Calculated properties

Crystal; Symmetry; System; Theory; Result
RbAgCdTe₂; No. 119; keeping the RbNaCdTe₂ lattice; DFT-HSE06; "mean nearest-neighbour distance 3.150 angstrom; avg. NN distance at the Ag site (4 neighbors) 2.931 angstrom"
TaMo; No. 65; -; LAK; cell volume per atom 17.5 Å³/atom